We ran r2SCAN on hexagonal ZrFe3B2 (space group P6/mmm, no. 191) and found that its mean density of states in a window of roughly ±0.4 eV centred on E_F is 0.671 states/eV per atom, its spin polarization ratio near the Fermi energy is -29.80 % and its maximum site-projected spin moment is 1.729 μB.
When rhombohedral Ag3Cu4 (space group R3, no. 146) is calculated with LDA, the mean density of states in a window of roughly ±0.4 eV centred on E_F is 0.287 states/eV per atom.
We ran BEEF-vdW on TiTaCo2Al4 (space group Pmm2) and found that its mean density of states in a window of roughly ±0.4 eV centred on E_F is 0.562 states/eV per atom.
We ran HSE06 on platinum substituting for iridium (PtIr) in cubic CrFe4Ir (space group F-43m, no. 216) (1 in 4) and found that its mean density of states in a window of roughly ±0.4 eV centred on E_F is 0.465 states/eV per atom, its spin polarization ratio near the Fermi energy is -14.82 %, its total spin moment m_s of the cell is 64.64 μB and its maximum site-projected spin moment is 3.626 μB.